DFT-HSE06 gives a neutral Al antisite on the Ti site in Mg$_{2}$Ti$_{3}$AlS$_{8}$ [R-3m] (28-atom simulation cell) a density of states within about 0.4 eV of the Fermi level of 0.002 states/eV per atom, a net spin moment of the cell of 5 μB and a largest spin moment on one atom of 0.863 μB.